Computed values

InNi5As (P4/mmm, no. 123) was studied in PBEsol, where its mean atomic volume equals 13 Å^3/atom.
Within MGGAC, YSeCl (Pmmn, no. 59) is found to have an electron effective mass of 2.18 m_e.
Within HSE06, PbCa3H2 (Cmcm, no. 63) is found to have a formation energy per atom of -0.7 eV/atom.
Within r²SCAN-L, PdHf2Sb3 (P-4m2, no. 115) is found to have a theoretical band-gap energy of 0.0 eV.
Within PBEsol, LaLuO3 (P3m1) (-0.75% uniaxial strain along [11-20]) is found to have an electron effective mass of 1.08 m_e.
Within AM05, palladium sulfide (PdS) (P6_3/mmc, no. 194) (remark: doubtful) is found to have an average Fermi velocity of 3.573 10⁵ m/s.
C6H5NO2 (P-1, no. 2) (at 0.5 GPa) was studied in LDA, where its theoretical lowest direct bandgap equals 3.208 eV.
Within HSE06, Zr2MoAg (P4/mmm) (remark: doubtful: it includes the strain energy of another functional's geometry) is found to have a formation energy per atom of -0.1 eV/atom.
Within r2SCAN, SrGeN2O8 (C2/m, no. 12) is found to have an electron effective mass of 0.65 m_e.
CuCo2Nb (I4/mmm, no. 139) (on the lattice of MoCo2Cu) was studied in optB86b-vdW, where its net spin moment equals 0.0 μB per atom.
Within r2SCAN, SnPbGe4Si10 (Amm2) (-0.75% biaxial strain in the (010) plane) is found to have a maximum distance from Pb to its first-shell neighbors of 2.608 Å and an out-of-plane strain normal to (010) of 0.361 %.
Within MACE-MPA-0 (machine-learned potential), Cu5Pt2Co (I4/mmm, no. 139) is found to have a lowest ω_opt(Γ) (< 0 if imaginary) of 71.82 cm-1.
Within r2SCAN, Sr2Ba2Se3Te (I4/mmm, no. 139) (at 8 GPa) (remark: doubtful) is found to have a hole effective mass mh* harmonically averaged over directions of 0.388 m_e.
Within GAM, Zn3Cd4MgS8 (P3m1, no. 156) is found to have a hole effective mass mh* harmonically averaged over directions of 0.622 m_e.
InCu2TlCl6 (R-3, no. 148) was studied in WC, where its theoretical band-gap energy equals 1.4 eV.
SnCo4Hf8Sb3 (Cm, no. 8) was studied in HSE06, where its theoretical band-gap energy equals 0.0 eV.